The interstitial-substitutional C-Cl pair (Cl on the Cu site) in Cu (copper) in Fm-3m, no. 225 (supercell with 108 lattice sites) was studied in DFT-r2SCAN (remark: not checked against measurements; only an order of magnitude, with no vibrational entropy), where its common logarithm of the equilibrium pair formation constant at 100 °C (pairs over the product of unbound solutes, each normalised per host atom, at infinite dilution) equals 4.0 and its common logarithm of the equilibrium pair formation constant at 400 °C (pairs over the product of unbound solutes, each normalised per host atom, at infinite dilution) equals 2.7.